Q: What does WC give for CaCuO2 (space group P4/mmm) (+1.8% shear strain between [001] and [100])?
A: The computed bandgap is 0.00 eV.
Experiment gives unstrained CaCuO2 (P4/mmm) a band gap of 1.5 eV.

Task: estimate the HSE result for MoW2S4Se2 (space group #164).
Answer: computed bandgap 0.00 eV

Task: estimate the ωB97X result for In2Al4PSb5 (space group #8) (-1.2% biaxial strain in the (001) plane).
Answer: computed bandgap 5.33 eV

Task: estimate the rev-vdW-DF2 result for Kr (space group P63/mmc) (at 4 GPa).
Answer: computed bandgap 7.41 eV
In the lab, Kr (solid, Fm-3m) at ambient pressure shows a band gap of 11.7 eV (20 K, optical absorption).

Task: estimate the HSE result for Au2GeSe3 (space group #9).
Answer: computed bandgap 1.17 eV

Task: estimate the r²SCAN result for Mo3NbSe8 (space group P-6m2).
Answer: computed bandgap 0.00 eV

Q: What does GGA-PBEsol give for Li2ScInS4 (space group P2221)?
A: The computed bandgap is 2.64 eV.

Q: What does HSE give for ZrCo5 (space group #216) (-1.2% uniaxial strain along [111])?
A: The computed bandgap is 0.00 eV.